{"compound": "amorphous SiO2 with 4.1 OH/nm²", "system": "reaction O-H* + Ru(dmpd)2 → O-Ru(dmpd)* + Hdmpd (Ru(dmpd)2 = bis(2,4-dimethylpentadienyl)ruthenium) at a full inhibitor layer of acetic acid (bound by AcOH + OH* → C2H3O2* + H2O; 3.4 per nm²), less one molecule per cell,, 1.45 nm² surface unit cell", "method": "HSE06-D3(BJ)//r2SCAN+rVV10", "remark": "not checked against measurements; a spectator ligand has slipped on or left its metal; one patch of a glass that a learned potential made; the slab has a lower form", "reaction energy (from the separated reactants to the adsorbed products) [eV]": 0.50}
{"compound": "hfac ligand loss on Rh(111) (AlH2(hfac)* → AlH2* + hfac*)", "system": "hfac: hexafluoroacetylacetonate", "method": "optB88-vdW//rev-vdW-DF2", "remark": "this method puts whole depositions too far uphill; a bond is so stretched that an adsorbate may be little more than its pieces", "reaction energy (each species adsorbed separately) [eV]": 0.70}